DFT results

PBEsol gives Ag1 Cu3 Hg2 Sn2 Te8 in C2 an energy of mixing from Cu2HgSnTe4 and Ag2HgSnTe4 in the I-42m structure of 1.289 meV/atom.
vdW-DF predicts that Ag_Ti in C2 Nb2 Ti1 in C2/c (1/6 substitution) (remark: doubtful: it includes the strain energy of another functional's geometry) has a substitution energy of 4.11 eV.
r2SCAN predicts that the (110) surface of Al1 Sb2 Ti8 in C2/m (film 11.8 angstroms in thickness) has a work function of 3.67 eV.
vdW-DF-cx predicts that Sn_In in ordered In0.4Al0.6Sb in Cm (1/6 substitution) (remark: doubtful: it includes the strain energy of another functional's geometry) has a substitution energy of 0.83 eV.
CAM-B3LYP gives a neutral Al-on-As antisite in InAlAsSb in P3m1 (36-atom cell) a largest spin moment on one atom of 0.163 μB.
SG4 gives the (001) surface of potassium dichloroiodate in C2/c (film 4.3 angstroms in thickness) an ionization energy of 6.07 eV.
r2SCAN+rVV10 predicts that Se5 V1 in Cmcm has a spin polarisation near the Fermi level of 42.46 % and a largest spin moment on one atom of 1.283 μB.
HSE06 predicts that the (10-11) surface of GdGa2 in P6/mmm (10.8 Å film) has a net moment of 2.41 μB/atom.